RPBE at r2SCAN's lattice predicts that a pair made of a substitutional N impurity at the As site and a substitutional Te impurity at the As site in GaAs (Cs-symmetric defect, net charge +1) has an average distance between the defect N and its 4 neighbouring Ga atoms in a supercell of 64 lattice sites sampled at a single k-point of 2.074 Å.